Within PBEsol, V<sub>6</sub>Sn<sub>2</sub>O (P-3m1, trigonal) is found to have a C33 of 349.4 GPa, a C44 of 85.41 GPa, a Poisson's ratio ν<sub>H</sub> in the Hill approximation of 0.333, an isotropic aggregate V<sub>P</sub> of 5.865 km/s, a transverse wave speed c<sub>T</sub> in a polycrystalline solid of 2.936 km/s and a Debye temperature derived from elastic moduli of 409.8 K.
Within MN12-SX, Mg<sub>2</sub>Zn<sub>4</sub>S<sub>2</sub>TeSe<sub>3</sub> (C2, monoclinic) is found to have a theoretical band-gap energy of 2.46 eV.
Within r2SCAN, IrGa<sub>2</sub> (P-62m, hexagonal) is found to have a formation energy per atom of -0.42 eV per atom.
Within PET-MAD-S 1.6 (machine-learned potential), ZrAgAl2 (P4/mmm) is found to have a Voigt–Reuss–Hill shear modulus of 54.37 GPa, a Hill-averaged Young's modulus of 137.6 GPa, a C11 of 149.4 GPa, a C12 of 66.46 GPa, a C13 of 76.19 GPa and a C33 of 141.8 GPa.
Sc<sub>4</sub>InC<sub>2</sub>S (P-6m2, hexagonal) was studied in PBEsol, where its bulk elastic modulus equals 104 GPa.
Sc<sub>3</sub>Pd<sub>2</sub>Ni (P4/mmm, tetragonal) was studied in PBEsol, where its bulk elastic modulus equals 122 GPa.
Within PBEsol, Hf<sub>2</sub>VMo<sub>2</sub> (R-3m, rhombohedral) (uniaxial strain ∥ [11-20]: +1.2%) is found to have a softest optical mode frequency at q = 0 (negative if unstable) of 123.2 cm^-1.
Li<sub>2</sub>Ba<sub>2</sub>PAs (P-6m2, hexagonal) was studied in HSE06, where its theoretical minimum direct band gap equals 1.612 eV and its directional harmonic mean hole mass ⟨1/m<sub>h</sub>*⟩⁻¹ equals 0.357 mₑ.